Computed values

compound  symmetry  case  method  phonon frequency below which 50% of the heat is carried [1/cm]  phonon frequency below which 90% of the heat is carried [1/cm]
AgInSiSe4  I-4  at 300 K  r2SCAN+rVV10  26  51
VP2O7  #43  for T = 300 K  r2SCAN+U  73  434
SnHfMnO6  #102  for T = 300 K  r2SCAN+U  73  198
HoMoO4F  P21/c  at 300 K  r2SCAN  44  212